Simulation summary

- GeSSe, ultrathin sheet, two monolayers stacked with a 180° twist, selenium above selenium: HSE03 calculated E_g (direct) 1.058 eV
- GeSe₂, ultrathin sheet, two monolayers stacked with a 180° twist, selenium above selenium: r2SCAN+D3(BJ) (remark: doubtful: the gap is so narrow that the bands may be crossed or inverted) calculated E_g (direct) 0.600 eV
- BiAsSe₂Te, ultrathin sheet, two monolayers stacked with a 180° twist, tellurium above selenium: HSEsol calculated E_g (direct) 1.028 eV
- InTe, ultrathin sheet, two monolayers stacked with a 180° twist, tellurium above tellurium: PBE+D3 calculated E_g (direct) 1.247 eV
- WSSe, ultrathin sheet, two monolayers stacked with a 180° twist, sulfur above tungsten: DFT-PBE calculated E_g (direct) 1.197 eV
- Sb₂SeTe₂, ultrathin sheet: PBE+D3 calculated E_g (direct) 0.957 eV
- AsSbSe₂Te, ultrathin sheet, two monolayers stacked with a 180° twist, selenium above arsenic: HSE06@PBE (remark: doubtful) calculated E_g (direct) 0.884 eV
- ZrS₂, ultrathin sheet, parallel bilayer, S-on-Zr stacking: HSEsol calculated E_g (direct) 2.500 eV
- InGaSSe, ultrathin sheet, two monolayers stacked with a 180° twist, selenium above sulfur: HSE06@PBE calculated E_g (direct) 1.960 eV
- InSbSe₂Te, ultrathin sheet, parallel bilayer, Te-on-Se stacking: DFT-HSE06 calculated E_g (direct) 0.673 eV
- GaSe, ultrathin sheet: DFT-HSE06 calculated E_g (direct) 3.105 eV
- WSeTe, ultrathin sheet, parallel bilayer, Se-on-W stacking: rev-vdW-DF2 calculated E_g (direct) 0.904 eV
- SnZnSe2, sheet: HSE03 calculated E_g (direct) 1.888 eV
- ScSbTe₃, ultrathin sheet, parallel bilayer, Te-on-Sb stacking: r2SCAN+D3(BJ) (remark: doubtful: the gap is so narrow that the bands may be crossed or inverted) calculated E_g (direct) 0.073 eV
- GeSb2Se4, sheet: HSEsol calculated E_g (direct) 0.577 eV
- MoSTe, ultrathin sheet: DFT (LDA) calculated E_g (direct) 1.539 eV
- GaS, ultrathin sheet, bilayer, parallel stacking, S over S: PBE+D3(BJ) calculated E_g (direct) 2.339 eV
- BiSbSe₂Te, ultrathin sheet, bilayer, parallel stacking, Se over Se: PBE+D3(BJ) calculated E_g (direct) 0.930 eV
- PtS₂, ultrathin sheet, bilayer, parallel stacking, S over S: HSE06@PBE calculated E_g (direct) 2.258 eV
- PtTe₂, ultrathin sheet: DFT-PBE calculated E_g (direct) 1.198 eV
- ScSbSe₂Te, ultrathin sheet: HSE03 calculated E_g (direct) 0.892 eV
- Si₃H, ultrathin sheet, bilayer, 0° twist, H at the hollow site: PBE0@PBE calculated E_g (direct) 2.764 eV
- GaTe, ultrathin sheet, two monolayers stacked with a 180° twist, tellurium above gallium: LDA (VWN) calculated E_g (direct) 1.202 eV
- InGaS₂, ultrathin sheet, double layer, 180° relative rotation, S facing a hollow of the other layer: PBE+D3 calculated E_g (direct) 1.512 eV
- CdBr₂, ultrathin sheet, two monolayers stacked with a 180° twist, bromine above bromine: PBE+D3 calculated E_g (direct) 3.073 eV
- WSe₂, ultrathin sheet, bilayer, parallel stacking, Se over Se: DFT-HSE06 (remark: doubtful: the step to a band edge, which was taken from another method's bands, may not hold here) calculated E_g (direct) 2.213 eV
- BiSbTe3, sheet, two layers, turned 180°, Te over Te: PBEsol+D3(BJ) calculated E_g (direct) 0.794 eV
- SnS₂, ultrathin sheet, bilayer, parallel stacking, S over S: LDA (VWN) calculated E_g (direct) 1.578 eV
- Bi2Te2Se, sheet: rSCAN calculated E_g (direct) 1.486 eV
- InGaSeTe, sheet: PBE0@PBE calculated E_g (direct) 1.745 eV
- SnSSe, sheet, two layers, turned 180°, Se over Sn: revPBE+D3 calculated E_g (direct) 1.075 eV
- MoTe₂, ultrathin sheet, two monolayers stacked with a 180° twist, tellurium above molybdenum: LDA (VWN) calculated E_g (direct) 1.080 eV